Computed values

crystal; symmetry; case; theory; remark; result
reaction MoH2Cp2* + H* → MoHCp2* + H2* on Mo(110); -; -; rev-vdW-DF2; "this method puts whole depositions too far uphill; an adsorbate's ring lies on the surface, and has nearly left its metal"; reaction energy (each species adsorbed separately) 0.81 eV
MgSe2Zn; P-4m2; rhenium on the zinc site (Re_Zn), ordered alloy; DD-RSH-CAM; -; emission width at 300 K (hole capture at charge 0) 0.38 eV